Computed values

| crystal | symmetry | case | functional | remark | dissociative adsorption barrier of gas-phase H2O (r2SCAN) [eV] |
|---|---|---|---|---|---|
| MgMn6Sn6 | P6/mmm | (0001) surface | r²SCAN | on (0001), with the saddle 0.49 eV below the gas | 0.00 |